Calculated properties

[r2SCAN meta-GGA] HZO (HfZrO₄) (space group Pc, No. 7), N_{O}–Ti_{Hf}, an ordered alloy, in its lowest form at each charge (remark: not checked against measurements): min eig(Pij), elastic dipole tensor, q = -1, EF − E_VBM = 0 (positive for expansion) = -4.2 eV, P2 (principal elastic dipole components ordered P1 ≤ P2 ≤ P3, positive = expansive), q = -1, EF = E_VBM = -1.8 eV, P1 in the -1 charge state for EF = Ev (elastic dipole principal values ordered P1 ≥ P2 ≥ P3, positive for dilatation of the crystal) = 1.5 eV
[r2SCAN meta-GGA] Ga-Zn-O in the amorphous phase (Ga:Zn at. ratio 5:1), O atom (neighbours Ga at 1.87 Å (which has 4 O), Ga at 1.87 Å (4 O), Zn at 1.97 Å (4 O); 2.53 Å from the defect) at an O vacancy (charge 0; the missing O was bonded to 2 Ga and 1 Zn; nearest metals Ga at 1.4 Å, Ga at 1.6 Å, Zn at 2.3 Å, Ga at 2.8 Å and Ga at 3.2 Å) (remark: such values missed their lab check; a learned potential made the glass): electric quadrupole coupling constant C_Q of the O-17 nucleus = 5.16 MHz, electric field gradient asymmetry parameter = 0.41
[r2SCAN-D4/SMD//B3LYP-D4 with no outer waters] aqueous conversion of [Cu(NH3)3(H2O)3]³⁺ (octahedral, singlet) to [Cu(NH3)3(H2O)2]³⁺ (square pyramidal, singlet), balanced by liquid water (remark: not checked against measurements): standard Gibbs energy change at 25 °C = 7.8 kJ mol⁻¹
[LAK on r2SCAN geometries] amorphous Ga-Zn oxide (Ga:Zn = 1:2), Zn atom (bonded to 4 O; 3.96 Å from the defect) at an O vacancy with one H 3.8 Å away (charge -1; as H on metal; the missing O was bonded to 2 Ga and 1 Zn; the metals nearest to the vacant site are Zn at 1.7 Å, Ga at 1.8 Å, Zn at 2.1 Å, Zn at 2.4 Å and Zn at 2.8 Å) (remark: such values missed their lab check; a learned potential made the glass; metals trap two of the electrons, and in HSE06 such forms are almost never as stable as charge +1): ⁶⁷Zn quadrupolar coupling constant C_Q = 16.1 MHz
[a mean-field microkinetic model on r2SCAN+rVV10//rev-vdW-DF2 (worse than guessing on published processes)] thermal ALD cycle Co(CH₂CHCH₂)(CO)₃ → purge → SiH₂Cl₂ → purge for CoSi₂ on the Co/Si-terminated (110) surface of CoSi₂, doses: 10 Pa for 2 s then 100 Pa for 10 s, with 5 s purges (remark: this model missed its lab check; the model has no sink for the precursor's carbon, so any that stays limits growth; some by-products' volatility is assumed; saturation is unsure, as dense layers rebuild the surface; no growth of CoSi2, with solid C favoured; that may be false, as this functional puts deposition too far uphill): net growth per cycle of cobalt at a deposition temperature of 100 °C = 0.00 atoms/nm², net growth per cycle of silicon at a deposition temperature of 100 °C = 0.00 atoms/nm², net growth per cycle of cobalt at a deposition temperature of 200 °C = 0.00 atoms/nm², net growth per cycle of silicon at a deposition temperature of 200 °C = 0.00 atoms/nm², net growth per cycle of cobalt at a deposition temperature of 300 °C = 0.00 atoms/nm², net growth per cycle of silicon at a deposition temperature of 300 °C = 0.00 atoms/nm²
[transition-state theory on r2SCAN+rVV10] Si(100)-2×1 with the dangling bond of every dimer atom saturated by one F, etch step (*Si)2(*SiF)SiF + CF3(g) → (*Si)(*SiF)SiF(CF3) + *Si• (CF3• breaking the Si-Si back bond), 1.18 nm² cell (remark: this method missed its lab check on barriers; a lower path may exist; for an etchant aimed at that atom, though a free one may go elsewhere; semilocal DFT tends to lower or remove radicals' barriers): log10 reaction rate (s⁻¹ per free site, from gas, 1 Torr, 25 °C) = -2.7, log10 reaction rate (s⁻¹ per free site, from gas, 1 Torr, 250 °C) = -0.9, log10 reaction rate (s⁻¹ per free site, from gas, 1 Torr, 600 °C) = 0.2, log₁₀ of the surface reaction rate constant k (s⁻¹) from the adsorbed state at 25 °C = 3.6, log₁₀ of the surface reaction rate constant k (s⁻¹) from the adsorbed state at 250 °C = 7.1, log₁₀ of the surface reaction rate constant k (s⁻¹) from the adsorbed state at 600 °C = 8.9
[HSE06 hybrid DFT] alpha-beryllium oxide, Ca_{Be}: d_min(Ca–O), q = +1 = 2.04 Å, off-centre displacement of the Ca atom at charge +1 = 0.16 Å, d_min(Ca–O), q = 0 = 2.02 Å, off-centre displacement of the Ca atom at charge 0 = 0.04 Å, d_min(Ca–O), q = -2 = 2.05 Å, off-centre displacement of the Ca atom at charge -2 = 0.15 Å
[TASK] near-interface Ga vacancy, HfO₂ on (0001) GaN, 6.1 Å into the GaN from interface 1, the Ga face, (0001), of GaN against HfO2, at a site bonded to 4 N (remark: one site in one model; a broken-symmetry spin state; the same calculation in HSE06 missed its lab check): U_eff = E(q+1) + E(q−1) − 2E(q) at q = 0 = 0.72 eV
[PBEsol (partly with r2SCAN force constants) + T-matrix] magnesium oxide (MgO) (space group Fm3̄m, No. 225), P_{O}, neutral, 1 unpaired electron (remark: not checked against measurements; leaves out scattering by the defect's spin or reorientation; the change in the bonds probably reaches beyond the atoms calculated; sensitive to a small gap between the defect's levels): lowest frequency of resonant phonon scattering, identified from phase shifts, sharp or broad = 5.1 THz
[RPBE//rev-vdW-DF2] the reaction cyclo[C(CHCHO)CHCHCHCH]* + O* → cyclo[C(CHCO)CHCHCHCH]* + OH* on Rh(100) (remark: not checked against measurements): ΔE_rxn (species adsorbed separately) = -0.09 eV
[LAK on r2SCAN geometries] In-Ga-Zn oxide (amorphous, 1:1:2 metal atomic ratio), O atom (bonded to 1 Ga and 3 Zn; 2.99 Å from the defect) at an O vacancy holding two H (charge +2; as one H on metal and a hydroxyl; the missing O was bonded to 2 In and 2 Zn; nearest metals Zn at 1.9 Å, In at 2.2 Å, In at 2.5 Å, Zn at 2.6 Å and Ga at 3.3 Å) (remark: such values missed their lab check; a learned potential made the glass): electric quadrupole coupling constant C_Q of the O-17 nucleus = 3.92 MHz
[ωB97M-V/SMD//B3LYP-D4] Ge–Ge oxidation in Ge(GeH₃)(OH)₂–GeH₃ (Ge cluster model) by CH3CO3H(aq), 3 further explicit waters, etchant at 1 mol/L, multistep oxidation (remark: this method missed its lab check): reactant-complex free energy at 25 °C, referenced to the free reactants = 16.3 kJ mol⁻¹, Gibbs free energy difference ΔG at 25 °C of transition state 1 (Ge-O formation accompanied by H transfer) with respect to the sum of the isolated reactants = 69.3 kJ mol⁻¹, ΔG(INT) vs. separated reactants (adduct, 25 °C) = 29.3 kJ mol⁻¹
[r2SCAN meta-GGA] tantalum hemicarbide (Ta₂C) (space group P3̄m1, No. 164), Bᵢ, most stable site, B next to 6 Ta and 2 C (remark: rough, from a coarse k-mesh): defect relaxation volume = 6.0 Å^3
[r2SCAN meta-GGA] ruthenium(IV) oxide (RuO₂) (space group P4₂/mnm, No. 136), (001) slab, rutile-type structure, 15.5 Å slab, relaxed in the 1×1 cell, cut between atomic planes 1.55 Å apart, with Ru and O outermost on both sides, for the O atom 1.51 Å below the outermost atom: outward relaxation relative to the bulk-terminated position = -0.04 Å, lateral atomic relaxation from the bulk-truncated position = 0.00 Å, QTAIM atomic charge = -0.87 e, minimum O-Ru distance = 1.897 Å
[r2SCAN meta-GGA] amorphous In-Zn oxide (In:Zn = 5:1), 13 O atoms (those within 4 Å of the defect) at an O vacancy (charge 0; the missing O was bonded to 2 In and 1 Zn; nearest metals In at 1.2 Å, In at 2.1 Å, Zn at 2.2 Å, Zn at 3.1 Å and In at 3.4 Å) (remark: not checked against measurements; a learned potential made the glass): site-averaged initial-state O 1s CLBE shift relative to the same sites without the defect = 0.11 eV
[r2SCAN meta-GGA] hafnium silicate (HfSiO₄) (space group I4₁/amd, No. 141), La_{Hf}–Ti_{Hf}, charge -1, atom: O with 1 Si at 1.58 Å, 1 Hf at 1.98 Å and 1 Ti at 2.69 Å, 2.7 Å from the defect: QTAIM atomic charge of O in the ground state = -1.47 e, Δq_Bader(O) relative to the pristine bulk = 0.01 e
[PBEsol ΔSCF on HSE06 geometries] SiO₂/GaN(11̄00) stack, Ga atom (bonded to 3 N at 1.86 to 1.88 Å; 0.0 Å from the defect's centre; 1.0 Å into the GaN from the interface) at a Ga dangling bond (backed by three N) (charge +1; 1.0 Å into the GaN from the interface) in a stack (remark: atoms' shifts narrowly missed their lab check; one small model of the interface): ΔEB(Ga 2p) relative to the same atom in the defect-free system = 1.85 eV, Ga 2p chemical shift due to initial-state effects, relative to the same atom in the defect-free system = 1.95 eV, Ga 2p chemical shift due to final-state effects, relative to the same atom in the defect-free system = -0.10 eV
[ωB97M-V/SMD//B3LYP-D4 with no outer waters] the aqueous conversion of [TiO(C9H7NO)(H2O)4]²⁺ (distorted octahedral, singlet, ligand bound by 1 phenolic O, protonated at ring N) to [TiO(C9H7NO)(H2O)3]²⁺ (trigonal bipyramidal, singlet, ligand bound by 1 phenolic O, protonated at ring N), balanced by liquid water; ligand, in any protonation state: 8-hydroxyquinolinate (remark: not checked against measurements): standard Gibbs energy change at 25 °C = 2.1 kJ mol⁻¹
[dielectric-dependent range-separated hybrid r2SCAN] Pb on Ga's site in free-standing monolayer GaS (remark: such values missed their lab check): (+/0) defect level above the top of the valence band = 2.21 eV, (+/0) defect level below the bottom of the conduction band = 2.08 eV, position of the +1/0 defect transition level relative to E_vac = -5.12 eV, (0/−) defect level above the top of the valence band = 2.80 eV, (0/−) defect level below the bottom of the conduction band = 1.49 eV, position of the 0/-1 defect transition level relative to E_vac = -4.53 eV
[HSE06 on r2SCAN+rVV10 geometries] polar orthorhombic Hf₀.₅Zr₀.₅O₂ (space group 29) with a cation-site Ce fraction of 6.25%, (001) film at +3% biaxial strain, one quasi-random Hf15Zr15Ce2O64 cell, lowest unconstrained path found for polarization reversal in 32 formula units: calculated bandgap (at the transition state) = 3.9 eV
[rev-vdW-DF2//r2SCAN+rVV10] (2×1)-reconstructed Si₀.₅Ge₀.₅(100) surface with each dimer atom terminated by one hydrogen atom, etch step (*Ge)GeH3 + *Ge-H → *Ge + *Ge + GeH4(g) (GeH4 leaving, with a neighbour's H; once the site has reacted with 2 H2), 1.22 nm² cell (remark: r2SCAN+rVV10 missed its lab check on barriers; one random arrangement of the alloy): activation barrier = 1.51 eV
[PBE0-D3(BJ) on r2SCAN+rVV10 geometries] amorphous Zr2Al2O7, reaction Zr-O + H2 → Zr-H + H-O of one molecule with one Zr-O bond, at one 2.17 Å bond picked as typical, with the attacked Zr bonded to 7 O, and the leaving O to 1 Al and 2 Zr at angles of 97° and 107° to the bond (remark: a learned potential made the glass; the attacked bond doesn't fully break): calculated zone-center band gap of the transition-state supercell = 5.29 eV, calculated HOMO–LUMO gap of the product cell at Γ = 5.34 eV
[HSE06 on r2SCAN+rVV10 geometries] B1-phase GaN with Be occupying 8.33% and Hf occupying 8.33% of cation sites, stress-free, one quasi-random Ga40Be4Hf4N48 cell (remark: the same calculation in r2SCAN+rVV10 missed its lab check): relative energy (wurtzite phase = 0) = 751.3 meV per formula unit
[ωB97M-V/SMD//B3LYP-D4] third transition state in the aqueous cleavage of the Si-O bond of Si(OH)3-OH by acid hydrolysis with H3O⁺, 6 further explicit waters, etchant at 1 mol/L, associative path; at this point: Si-O breaks: Wiberg bond order between the central Si and the leaving O = 0.19, partial charge on the central Si from IAO population analysis = 1.92 e, intrinsic atomic orbital (IAO) charge of the departing oxygen = -0.74 e